Calculated properties

r2SCAN+rVV10 predicts that the reaction HfCp2Cl2 → Hf(C5H5)2Cl* + Cl* (HfCp2Cl2 = dichlorobis(cyclopentadienyl)hafnium) at a full inhibitor layer of bis(dimethylamino)dimethylsilane (bound by SiMe2(NMe2)2 → SiC6H17N2* + ½ H2; 1.9 per nm²) on Ru (0001), bare (1.57 nm² cell) (remark: an unconfirmed saddle; its electronic state is in doubt; the inhibitors move aside, over an unknown barrier) has a Hf–Cl distance between the reacting atoms in the transition state of 3.54 Å and a Cl–Ru distance between the reacting atoms in the transition state of 2.57 Å.
r2SCAN+rVV10 gives the reaction HfCl4 → HfCl3* + Cl* at a full inhibitor layer of pyridine (bound by pyridine → C5H4N* + ½ H2; 4.7 per nm²) on Cu (111), bare (1.48 nm² cell) (remark: the inhibitors move aside, over an unknown barrier) a Hf–Cl distance between the reacting atoms in the transition state of 3.40 Å and a Cl–Cu distance between the reacting atoms in the transition state of 2.62 Å.